Simulation summary

We ran PET-OMat-S (machine-learned potential) on CoCu7In4 (P-3m1) and found that its energy of formation is 0.09 eV per atom.